First-principles data

gaseous GeMe3(OH), name: hydroxytrimethylgermane | B2GP-PLYP-D3(BJ)//ωB97X-D3(BJ) (remark: not checked against measurements) | ionisation energy (vertical): 10.06 eV | adiabatic ionization potential: 9.13 eV
gaseous BCl(NH2), name: amidochloroboron | B2GP-PLYP-D3(BJ)//ωB97X-D3(BJ) (remark: not checked against measurements) | ionisation energy (vertical): 8.34 eV | adiabatic ionization potential: 6.80 eV | vertical electron affinity EA_v: 0.20 eV | adiabatic electron affinity: 0.57 eV | anion vertical detachment energy: 1.18 eV
gaseous InMe(acac), name: (acetylacetonato)(methyl)indium | r2SCAN-D4//ωB97X-D3(BJ) (remark: not checked against measurements) | ionisation energy (vertical): 6.88 eV | adiabatic ionization potential: 5.86 eV | vertical electron affinity EA_v: 0.84 eV | adiabatic electron affinity: 1.43 eV | anion vertical detachment energy: 2.01 eV
gaseous OsOCl4, name: tetrachlorooxoosmium | ωB97M-V//ωB97X-D3(BJ) (remark: not checked against measurements; far from the other functionals) | ionisation energy (vertical): 10.56 eV | adiabatic ionization potential: 10.48 eV
gaseous SiCl2(NH2)2, name: diaminodichlorosilane | B2GP-PLYP-D3(BJ)//ωB97X-D3(BJ) (remark: not checked against measurements) | ionisation energy (vertical): 10.29 eV | adiabatic ionization potential: 9.39 eV
gaseous In(OAc)3, name: tris(acetato)indium | ωB97M-V//ωB97X-D3(BJ) (remark: not checked against measurements) | ionisation energy (vertical): 10.65 eV | adiabatic IP (cation undergoes rearrangement): 9.63 eV | adiabatic electron affinity: 0.85 eV | anion vertical detachment energy: 3.07 eV
gaseous SnO(OH)2, name: dihydroxooxotin | ωB97M-V//ωB97X-D3(BJ) (remark: not checked against measurements) | ionisation energy (vertical): 10.04 eV | adiabatic ionization potential: 9.59 eV | vertical electron affinity EA_v: 0.92 eV | adiabatic electron affinity: 2.20 eV
gaseous In(NH3), name: ammineindium | CCSD(T)//ωB97X-D3(BJ) (remark: not checked against measurements) | ionisation energy (vertical): 4.89 eV | adiabatic ionization potential: 4.91 eV | EA_ad (anion is a loosely bound fragment complex): 0.19 eV | vertical detachment energy (VDE) of the anion as a loosely bound fragment complex: 0.46 eV